First-principles data

compound; symmetry; case; functional; remark; ionization potential [eV]; experimental value
CsMoO₂(NO₃)₃; C2, #5; (101̄) slab, outermost layer 2 O, subsurface O (out of ON), ON, N (out of ON) and O, from the bulk band edges; HSE06; -; 9.39; -
Cu₂ZnSnSe₃S; P1, #1; (11̄0) slab, outermost layer CuSnSeS, subsurface ZnSe, from the bulk band edges; r2SCAN; -; 5.27; -
CdZn4Se4S; Imm2; (010) surface, ending in Zn over Se, Se, Zn and CdS, from the bulk band edges; r2SCAN; -; 5.99; -
Ba2InTaO6; Fm-3m; (111) surface, ending in half a plane of In over BaO3, from the bulk band edges; HSE06; -; 5.00; -
Ba₂SrSnSe₄; P2/m, #10; (101̄) slab, outermost layer Se, subsurface BaSr, from the bulk band edges; HSE06; -; 3.99; -
Y₂V₂O₇; P1̄, #2; (010) slab, outermost layer O, subsurface O and YV, from the bulk band edges; HSE06; -; 4.40; -
orthorhombic inverse perovskite Ca₃SiO; Pnma, #62; (010) slab, outermost layer a half-occupied layer of Ca, subsurface CaSi, from the bulk band edges; HSE06; The ionisation energy lies outside the usual range, so it may be wrong; 2.07; -
alpha-Cu₃V₂O₈; -; (001) slab, outermost layer O, subsurface O and Cu, from the bulk band edges; r2SCAN; -; 6.74; -
Rb₂CrO₄; Pnma, #62; (100) slab, outermost layer Rb, subsurface 2 O, O, Cr and O, from the bulk band edges; r2SCAN; -; 6.46; -
AgBS₂; C2/c, #15; (131̄) slab, outermost layer S, subsurface B, from the bulk band edges; r2SCAN+rVV10; -; 5.33; -
YCuS₂; P2₁2₁2₁, #19; (010) slab, outermost layer S, subsurface S, from the bulk band edges; r2SCAN; -; 5.85; -
YPtSb; F-43m; (311) surface, ending in Pt over Sb, from the bulk band edges; HSE06; -; 4.46; -
BiSiTe₃; P3̄1m, #162; (101̄3) slab, outermost layer Te, subsurface Te, a half-occupied layer of Si₂Te₂, Bi, Te and Te, from the bulk band edges; r2SCAN+rVV10; -; 5.04; -
Rb₂Be₂Si₂O₇; Pnn2, #34; (010) slab, outermost layer Rb₂O, subsurface Si, from the bulk band edges; HSE06; -; 5.58; -
LiLa₂HO₃; Immm, #71; (011) slab, outermost layer O, subsurface La, from the bulk band edges; r2SCAN; -; 4.33; -
tavorite-type V(PO₄)F; -; (111̄) slab, outermost layer a half-occupied layer of O, subsurface P, a half-occupied layer of O and 2 O, from the bulk band edges; HSE06; -; 11.12; -
Ca2PtO4; Pbam; (100) surface, ending in O over O and Ca, from the bulk band edges; r2SCAN; -; 4.87; -
dolomite-type SrSn(BO₃)₂; R3̄, #148; (0001) slab, outermost layer a half-occupied layer of Sr, subsurface BO₃, from the bulk band edges; r2SCAN; -; 4.41; -
C₄H₆MnO₆; P2₁2₁2₁, #19; (010) slab, outermost layer H, subsurface HO, O, H (out of C₂H), a half-occupied layer of H, 2 C (out of C₂H) and O, from the bulk band edges; HSE06; -; 7.17; -
Ag₂ZnGeTe₄; I4̄, #82; (112) slab, outermost layer a half-occupied layer of Te, subsurface 2 Te and Ag₂ZnGe, from the bulk band edges; r2SCAN+rVV10; -; 5.28; -
Cu9O2(PO4)4(OH)2; P-1; (010) surface, ending in O over CuO, from the bulk band edges; HSE06; -; 8.22; -
CaMnTeO6; P312; (11-21) surface, ending in half a plane of O over half a plane of CaO2, half a plane of O and MnTe, from the bulk band edges; r2SCAN+U; -; 7.87; -
PtS; P4₂/mmc, #131; (100) slab, outermost layer a half-occupied layer of PtS₂, subsurface Pt, from the bulk band edges; HSE06; -; 6.56; -
Cd₂P₂O₇; P1̄, #2; (001) slab, outermost layer 2 O, subsurface CdO, from the bulk band edges; HSE06; -; 8.90; -
X2-Lu2SiO5; C2/c; (20-1) surface, ending in O over O, from the bulk band edges; HSE06; -; 7.63; -
Mg₃Sb₂; P3̄m1, #164; (101̄1) slab, outermost layer Mg, subsurface Sb, from the bulk band edges; HSE06; -; 3.81; Mg3Sb2 (P-3m1): ionisation energy 3.8 eV (photoemission threshold)
Rb4CdBr6; R-3c; (01-12) surface, ending in half a plane of Rb over Br, from the bulk band edges; r2SCAN+rVV10; -; 4.85; -
BaCu₂SnSeS₃; P1, #1; (010) slab, outermost layer a half-occupied layer of Ba, subsurface Se, from the bulk band edges; HSE06; -; 4.12; -
Nd2CoMnO6; P21/c; (10-1) surface, ending in O over O, O and Nd2CoMn, from the bulk band edges; HSE06; 4f levels left out; 6.08; -
PSe; P2₁/c, #14; (101̄) slab, outermost layer Se, subsurface P, from the bulk band edges; HSE06; -; 6.09; -
Mg₂ZnSeS₂; Cmc2₁, #36; (010) slab, outermost layer Mg₂ZnSeS₂, subsurface Mg₂ZnSeS₂, from the bulk band edges; HSE06; -; 6.89; -
MnFeF5; C2/c; (10-2) surface, ending in F over MnFeF3, from the bulk band edges; r2SCAN+U; -; 6.46; -